{"compound": "alpha-Al2O3", "system": "interstitial Fe (Fe_i), charge -1, spin 1/2, about C1 symmetry, nucleus: Al with 4 O at 1.78 to 2.20 Å and 1 Fe at 2.14 Å, 2.14 Å from the atom with the most spin", "method": "DFT-HSE06", "remark": "this charge is never the stable one; the isotropic part lacks core polarization", "smallest-magnitude principal component of A(²⁷Al) [MHz]": -293, "²⁷Al principal hyperfine constant Aii (middle in magnitude) [MHz]": -295, "²⁷Al principal hyperfine constant Aii (largest in magnitude) [MHz]": -314}